compound	symmetry	case	method	remark	result
hexagonal Ge3Hf3N8	No. 174	-	GGA-PBEsol	-	hole mass (harmonic mean over directions) 1.282 m_e
monoclinic Hg3PbSe2Te2	No. 8	-	GGA-PBEsol	doubtful: the gap is so narrow that the bands may be inverted	hole mass (harmonic mean over directions) 0.661 m_e
orthorhombic O8Sn3Ti	No. 71	-	GGA-PBEsol	-	hole mass (harmonic mean over directions) 1.547 m_e
monoclinic CdIn2Se2Te2	No. 5	-	GGA-PBE	-	hole mass (harmonic mean over directions) 0.193 m_e; shear modulus (Hill average) 13.16 GPa; Young's modulus (Hill average) 33.28 GPa; Poisson's ratio (Hill average) 0.264; longitudinal speed of sound in a polycrystal 2.774 km/s
rhombohedral AsGa2In3P4	No. 160	ε_[0001] = +0.75%, uniaxial	GGA-PBE	doubtful: the gap is so narrow that the bands may be inverted	hole mass (harmonic mean over directions) 0.072 m_e
zinc-blende HfC	F-43m	+1.5% uniaxial strain along [001]	GGA-PBE	doubtful: the gap is so narrow that the bands may be inverted	hole mass (harmonic mean over directions) 0.693 m_e
cubic sodium hexafluoroarsenate	-	lattice parameters set to NaPF6 values	GLLB-SC	doubtful	hole mass (harmonic mean over directions) 5.660 m_e
W3S5Se	-	sheet	GGA-PBE	doubtful	hole mass (harmonic mean over directions) 0.409 m_e